{"formula": "silicon-doped α-Ga2O3 (R-3c), 3.12% Ga-site substitution, 1.3×10²¹ cm⁻³", "case": "periodic neutral impurities, r2SCAN lattice of the undoped host, spin-orbit coupling neglected", "xc": "TASK on r2SCAN geometries", "remark": "not checked against measurements", "shift of the valence band edge on doping (aligned at the host's cores) [eV]": -0.015, "spectral weight kept by the valence band edge [%]": 95, "share of the valence band edge on Si [%]": 0.0, "shift of the conduction band edge on doping (aligned at the host's cores) [eV]": -0.093, "spectral weight kept by the conduction band edge [%]": 99, "share of the conduction band edge on Si [%]": 1.0}